Simulation summary

Calculations on Pd on Mg's site in MgO (space group Fm-3m) (neutral, 2 unpaired electrons) with DFT-r2SCAN yield a displacement of Pd from the lattice site of 0.00 Å.